Calculations on the point defect Ga_Si (next to 6 Co, 1 Fe and 6 Si) in FeCo3Si4 in R3, rhombohedral (on 1 of 16 sublattice sites) with r2SCAN meta-GGA yield a density of states within about 0.4 eV of the Fermi level of 0.371 states/eV per atom, a spin polarisation near the Fermi level of -16.16 %, a net spin moment of the cell of 8.893 μB and a largest spin moment on one atom of 0.953 μB.
Calculations on Ta2NiSi2 in C2/m with r2SCAN+rVV10 yield a density of states within about 0.4 eV of the Fermi level of 0.260 states/eV per atom.
Calculations on the point defect Ta_V (site 2 of 4) in ZrNb3V8 in P3m1, trigonal (on 1 of 24 sublattice sites) with r2SCAN meta-GGA yield a density of states within about 0.4 eV of the Fermi level of 1.143 states/eV per atom.
Calculations on Ti2MoC2N in Imm2, orthorhombic with DFT (PBEsol) yield a density of states within about 0.4 eV of the Fermi level of 0.378 states/eV per atom.
With optB86b-vdW, we obtain for Zr2PtNiGe4 in Pm, monoclinic a density of states within about 0.4 eV of the Fermi level of 0.463 states/eV per atom.
Calculations on TaNbMo4P6 in P-6m2, hexagonal with r2SCAN meta-GGA yield a density of states within about 0.4 eV of the Fermi level of 0.430 states/eV per atom.
Calculations on Cd substituting for Zn (10-fold site) in ZrCu2Zn10 in P-1 (1 in 20) with r2SCAN+SOC yield a density of states within about 0.4 eV of the Fermi level of 0.276 states/eV per atom.
With TASK, we obtain for the point defect Sb_Bi in Nb5Bi in C2/m, monoclinic (on 1 of 4 sublattice sites) a density of states within about 0.4 eV of the Fermi level of 0.691 states/eV per atom.
With HSE06 hybrid DFT, we obtain for the neutral point defect V_Hf (next to 4 Hf and 12 Zn) in ScHf3Zn8 in P3m1, trigonal (36-site supercell) a density of states within about 0.4 eV of the Fermi level of 0.623 states/eV per atom.
Calculations on InGa3N2Sb2 in C2 with r2SCAN+SOC yield a density of states within about 0.4 eV of the Fermi level of 0.130 states/eV per atom.
With HSE06 hybrid DFT, we obtain for LaCoNi in P-6m2 (remark: doubtful: the average over energy may be far from the value at the Fermi level itself, and can even change the other way) a density of states within about 0.4 eV of the Fermi level of 0.436 states/eV per atom.
With r2SCAN meta-GGA, we obtain for the point defect W_Zr in Zr3Mo3N4 in R32, rhombohedral (on 1 of 12 sublattice sites) a density of states within about 0.4 eV of the Fermi level of 0.511 states/eV per atom.
With rVV10, we obtain for PtTaNbTe6 in Cm, monoclinic a density of states within about 0.4 eV of the Fermi level of 0.324 states/eV per atom, a shear modulus (Hill average) of 13.85 GPa, a Young's modulus (Hill average) of 36.56 GPa, a highest zone-centre vibration of the computed cell of 225.2 cm⁻¹, an energy of mixing from PtNb2Te6 and PtTa2Te6 in the C2/m structure of -0.045 meV/atom and a Poisson's ratio (Hill average) of 0.320.
Calculations on the point defect Co_Ni in RhNiSi2 in P4mm, tetragonal (on 1 of 8 sublattice sites) with r2SCAN meta-GGA yield a density of states within about 0.4 eV of the Fermi level of 0.419 states/eV per atom.
With HSE06 hybrid DFT, we obtain for Sn substituting for Cu in Pt2CuAl in P4/mmm (1 in 8) a density of states within about 0.4 eV of the Fermi level of 0.174 states/eV per atom.
Calculations on AgBi2F8 in C2/m with GAM yield a density of states within about 0.4 eV of the Fermi level of 0.367 states/eV per atom.